{"formula": "PdNi3Ge4", "sg": "Cc", "xc": "r2SCAN+rVV10", "remark": "doubtful: it includes the strain energy of another functional's geometry", "energy of mixing from NiGe and PdGe in the Pnma structure [meV/atom]": 27.66}